r²SCAN+rVV10 with HSE06 band edges gives S_Ge in delta-germanium disulphide (I4_1/acd, no. 142) (at the defect's most favorable μ limit) a formation energy E_f of the defect with charge +2 for a Fermi level at the top of the valence band of 1.06 eV, a formation energy E_f of the defect with charge +1 for a Fermi level at the top of the valence band of 1.40 eV, a formation energy E_f of the defect with charge 0 for a Fermi level at the top of the valence band of 2.40 eV, a formation energy E_f of the defect with charge -1 for a Fermi level at the top of the valence band of 4.33 eV and a formation energy E_f of the defect with charge -2 for a Fermi level at the top of the valence band of 6.73 eV.